Simulation summary

We ran one-shot HSE06 on r2SCAN+rVV10 orbitals and geometries on an isolated slab with 6 metal-atom layers built from bulk ferroelectric Pca21 ZrO₂ in the (100) orientation (polar axis c, 1×2 cell, bare, doped with 2 Ga for Zr and 1 O vacancy per 51 Å² cell, dopants in the second cation layer) (remark: the same calculation in r2SCAN+rVV10 missed its lab check; includes the doped film's leaving its phase; the doped film is only metastable with the dopants in the middle) and found that its segregation energy from the film's middle (negative if favorable) is -0.739 eV per Ga.
When the gas-phase PtF₆ + SiH₂Cl₂ ligand-exchange product complex before dissociation into PtHF₅ and SiHCl₂F (triplet) is calculated with PBE0-D3(BJ)//ωB97X-D3(BJ) (remark: not checked against measurements; strong spin-orbit coupling is left out), the enthalpy at 298 K relative to the separated reactants is -224.8 kJ/mol.
We ran DFT-r2SCAN on a magnesium dopant on a gallium site adjacent to hydrogen at an interstitial site in ZB gallium(III) arsenide (charge 0, Cs symmetry, local vibrational mode: the 2nd highest of 5) (remark: the cell may be too small; less sure, as it changed much with one k-point) and found that its harmonic wavenumber is 623 cm-1, its harmonic wavenumber (D in place of the defect's H) is 462 cm-1 and its harmonic wavenumber (²⁶Mg in place of ²⁴Mg at the defect's Mg) is 621 cm-1.
When a zinc dopant on a lanthanum site in hexagonal lanthanum(III) oxide in P3̄m1 (charge 0, spin 1/2, about Cs symmetry, nucleus: O with 1 Zn at 2.01 Å and 3 La at 2.43 to 2.53 Å, 3.11 Å from the atom with the most spin, mean of 2 alike) is calculated with PBEsol on HSE06 geometries (remark: a lower, rearranged state exists), the isotropic ¹⁷O hyperfine coupling a is -2.55 MHz, the axial ¹⁷O hyperfine coupling b (A∥ = a + 2b) is -9.15 MHz, the quadrupole coupling eQVzz/h of ¹⁷O is -2.66 MHz and the net spin on the atom (in its Voronoi cell) is 0.059 electrons.